DFT results

- Ga4SbP3 (P-43m): GFN1-xTB (tight binding) shear modulus (Hill average) 32.79 GPa, Young's modulus (Hill average) 84.55 GPa, elastic constant C11 97.15 GPa, elastic constant C12 51.71 GPa, elastic constant C44 41.93 GPa, Poisson's ratio (Hill average) 0.289
- Ag12Sn3Sb (Pmm2): PET-OMat-S (machine-learned potential) shear modulus (Hill average) 16.82 GPa, Young's modulus (Hill average) 46.89 GPa
- Eu3STe2 (P-3m1): SevenNet-l3i5 (machine-learned potential) shear modulus (Hill average) 21.05 GPa, Young's modulus (Hill average) 51.25 GPa, elastic constant C11 56.74 GPa, elastic constant C12 13.89 GPa, elastic constant C13 20.03 GPa, elastic constant C33 50.48 GPa
- HfCrN2 (Imm2): PET-OMat-S (machine-learned potential) shear modulus (Hill average) 129.4 GPa, Young's modulus (Hill average) 327.5 GPa, Poisson's ratio (Hill average) 0.265, longitudinal speed of sound in a polycrystal 6.307 km/s, transverse speed of sound in a polycrystal 3.565 km/s, elastic Debye temperature 538.4 K
- LiBiI4 (C2/m): MACE-MPA-0+D3(BJ) (machine-learned potential) shear modulus (Hill average) 8.22 GPa, Young's modulus (Hill average) 20.64 GPa, Poisson's ratio (Hill average) 0.256
- Mg4HfTiO8 (C2/m): MACE-MPA-0 (machine-learned potential) shear modulus (Hill average) 73.21 GPa, Young's modulus (Hill average) 189.1 GPa, Poisson's ratio (Hill average) 0.292, longitudinal speed of sound in a polycrystal 7.314 km/s, transverse speed of sound in a polycrystal 3.966 km/s, elastic Debye temperature 583.6 K
- MgSnN2 (P3m1): DFT-PBE (remark: doubtful) shear modulus (Hill average) 56.61 GPa, Young's modulus (Hill average) 145.7 GPa, elastic constant C11 204.1 GPa, elastic constant C12 86.81 GPa, elastic constant C13 63.09 GPa, elastic constant C33 194.1 GPa
- Cd3Ga2O6 (R3m): MACE-MPA-0 (machine-learned potential) shear modulus (Hill average) 20.00 GPa, Young's modulus (Hill average) 56.90 GPa, elastic constant C11 138.5 GPa, elastic constant C12 113.7 GPa, elastic constant C13 93.54 GPa, elastic constant C33 239.8 GPa
- TaNbAsP (Imm2): PET-OMat-S (machine-learned potential) shear modulus (Hill average) 99.00 GPa, Young's modulus (Hill average) 251.3 GPa
- InGa5P3As3 (P3m1): GFN1-xTB (tight binding) shear modulus (Hill average) 27.67 GPa, Young's modulus (Hill average) 72.72 GPa, elastic constant C11 106.1 GPa, elastic constant C12 47.97 GPa, elastic constant C13 41.26 GPa, elastic constant C33 113.6 GPa
- ScSn3Si4 (Pm-3m): MACE-MPA-0 (machine-learned potential) shear modulus (Hill average) 17.25 GPa, Young's modulus (Hill average) 47.62 GPa, elastic constant C11 138.5 GPa, elastic constant C12 30.26 GPa, elastic constant C44 5.97 GPa
- Hf2Zr3Ti3N8 (P2/m): SevenNet-l3i5 (machine-learned potential) shear modulus (Hill average) 124.6 GPa, Young's modulus (Hill average) 320.6 GPa
- AgRu3 (Pm-3m): PET-OMat-S (machine-learned potential) shear modulus (Hill average) 98.89 GPa, Young's modulus (Hill average) 259.9 GPa, elastic constant C11 326.7 GPa, elastic constant C12 186.1 GPa, elastic constant C44 124.3 GPa, Poisson's ratio (Hill average) 0.314
- Sr4Bi2O (I4/mmm): SevenNet-0 (machine-learned potential) shear modulus (Hill average) 13.29 GPa, Young's modulus (Hill average) 35.39 GPa, elastic constant C11 53.48 GPa, elastic constant C12 24.00 GPa, elastic constant C13 25.46 GPa, elastic constant C33 57.54 GPa
- Sc3BBi (Pm-3m): r2SCAN+rVV10 (remark: doubtful: differences from other cells or methods may come from unequal k-meshes, smearings or other settings) shear modulus (Hill average) 68.00 GPa, Young's modulus (Hill average) 160.6 GPa, elastic constant C11 192.6 GPa, elastic constant C12 29.45 GPa, elastic constant C44 60.19 GPa, Poisson's ratio (Hill average) 0.181
- Ga4Te2SeS (P3m1): PET-OMAD-S+D3(BJ) (machine-learned potential) shear modulus (Hill average) 21.71 GPa, Young's modulus (Hill average) 54.41 GPa, elastic constant C11 85.23 GPa, elastic constant C12 26.92 GPa, elastic constant C13 16.19 GPa, elastic constant C33 53.35 GPa